{"formula": "FeCr(PO4)2", "sg": "No. 146", "xc": "hybrid DFT (HSE06)", "calculated VBM–CBM gap [eV]": 3.57}
{"formula": "C17H13BrO2Se", "sg": "No. 2", "xc": "r²SCAN+rVV10", "calculated VBM–CBM gap [eV]": 2.67}
{"formula": "RbBe2MoF8", "sg": "R-3", "xc": "hybrid DFT (HSE06)", "calculated VBM–CBM gap [eV]": 4.63}
{"formula": "Eu(OH)F", "sg": "No. 12", "xc": "hybrid DFT (HSE06)", "calculated VBM–CBM gap [eV]": 1.84}